Calculated properties

DFT (PBEsol) predicts that SnC2SiO8 in Immm, no. 71 has a density of 4.537 g/cm³, a mean distance to the nearest neighbour of 1.483 Å, a lattice constant a of 4.931 Å, a lattice constant b of 6.335 Å, a lattice constant c of 7.001 Å and a mean distance from the C site to its 6 nearest neighbours of 1.801 Å. DFT (PBE) predicts that CdCu3O4 in P3m1, no. 156 has a density of 5.915 g/cm³, a mean distance to the nearest neighbour of 1.989 Å, a lattice constant a of 3.275 Å, a lattice constant c of 11.09 Å and a mean distance from the Cu site to its 4 nearest neighbours of 1.985 Å. DFT (PBEsol) gives Cd6As3P in R-3m, no. 166 a density of 6.256 g/cm³, a mean distance to the nearest neighbour of 2.675 Å, a lattice constant a of 8.789 Å, a lattice constant c of 11.07 Å and a mean distance from the P site to its 6 nearest neighbours of 2.654 Å. DFT (PBEsol) predicts that Co3Pd3In2Sn2 in Pmm2, no. 25 has a density of 9.491 g/cm³, a mean distance to the nearest neighbour of 2.541 Å, a lattice constant a of 4.268 Å, a lattice constant b of 5.272 Å, a lattice constant c of 7.490 Å and a mean distance from the Sn site to its 9 nearest neighbours of 2.699 Å. DFT (r2SCAN) gives Ga6PSb5 in Cm, no. 8 a density of 5.369 g/cm³, a mean distance to the nearest neighbour of 2.556 Å, a lattice constant a of 15.82 Å, a lattice constant b of 4.244 Å, a lattice constant c of 10.14 Å and a β of the conventional cell of 106.0 °. DFT (r2SCAN) gives Pb2HfTiO6 in P4/mmm, no. 123 a density of 9.274 g/cm³, a mean distance to the nearest neighbour of 2.144 Å, a lattice constant a of 4.055 Å, a lattice constant c of 8.022 Å and a mean distance from the Hf site to its 6 nearest neighbours of 2.051 Å. DFT (PBE) gives cubic perovskite SrSnO3 a density of 6.074 g/cm³, a mean distance to the nearest neighbour of 2.226 Å, a lattice constant a of 4.112 Å and a mean distance from the Sr site to its 5 nearest neighbours of 2.907 Å. In the lab, SrSnO3 (orthorhombic, Pnma) shows a density of 6.56 g/cm³ (powder, X-ray density). DFT (PBEsol) gives Al6Te7 in P21/m, no. 11 a density of 5.273 g/cm³, a mean distance to the nearest neighbour of 2.736 Å, a lattice constant a of 9.359 Å, a lattice constant b of 4.114 Å, a lattice constant c of 17.52 Å and a β of the conventional cell of 99.95 °. rev-vdW-DF2 gives PbSe in I4/mmm a density of 8.099 g/cm³, a mean distance to the nearest neighbour of 3.079 Å, a lattice constant a of 4.355 Å, a lattice constant c of 6.189 Å and a mean distance from the Pb site to its 3 nearest neighbours of 3.079 Å. As measured, PbSe (rock salt, Fm-3m) has a density of 8.26 g/cm³. DFT (PBEsol) gives Sr2HfSnO6 in P4/mmm a density of 6.950 g/cm³, a mean distance to the nearest neighbour of 2.202 Å, a lattice constant a of 4.090 Å, a lattice constant c of 8.121 Å and a mean distance from the Sn site to its 4 nearest neighbours of 2.034 Å. DFT (PBEsol) gives Pb3ZrPtS7 in I4mm, no. 107 a density of 6.709 g/cm³, a mean distance to the nearest neighbour of 2.499 Å, a lattice constant a of 4.722 Å, a lattice constant c of 25.14 Å and a mean distance from the S site to its first shell of neighbours of 2.466 Å. DFT (PBE) predicts that cubic perovskite CaNbO3 has a density of 4.619 g/cm³, a mean distance to the nearest neighbour of 2.178 Å, a lattice constant a of 4.022 Å and a mean distance from the Ca site to its 12 nearest neighbours of 2.844 Å.